Simulation summary

* Nb_n cluster (n = 4) on silylated α-cristobalite SiO$_2$(101) (OSiMe3 coverage 2.4 nm⁻², OH coverage 2.4 nm⁻²), putative global minimum, unreacted with the surface: r2SCAN+rVV10 (remark: this method missed its lab check; may include a change of the surface itself; an atom lies within the surface; rests on an intact structure that is metastable against reacting with the surface) energy per atom above the bulk-metal reference 3.21 eV, cluster binding energy per atom with respect to atoms in vacuum (> 0 if bound) 3.55 eV, reaction energy for dissociation into adsorbed fragments of 2 and 2 atoms 4.09 eV
* 3-atom Pd cluster on clean Si(100), p(2×2) asymmetric-dimer reconstruction, putative global minimum, unreacted with the surface: PBEsol (remark: the same calculation in r2SCAN+rVV10 missed its lab check; rests on an intact structure that is metastable against reacting with the surface; the flat form isn't level) energy per atom above the bulk-metal reference -0.08 eV, cluster binding energy per atom with respect to atoms in vacuum (> 0 if bound) 4.52 eV